DFT results

α-cristobalite SiO2(101) with 4.9 single silanols per nm², reaction O-ZnMe* + NH3 → O-Zn(NH2)* + CH4 (co-reactant's ligand exchange; following O-H* + ZnMe2 → O-ZnMe* + CH4; the grafted Zn is bonded to one O of the surface), 1.63 nm² cell; HSE06-D3(BJ)//r2SCAN+rVV10 (remark: not checked against measurements); adsorption energy before reaction (negative if bound) -0.92 eV; reaction energy (from the separated reactants to the separated products) -0.25 eV; reaction energy (from the separated reactants to the separated products, at the best site found) -0.55 eV; reaction energy (from the separated reactants to the adsorbed products, before desorption) -0.36 eV; desorption energy of the gaseous product 0.11 eV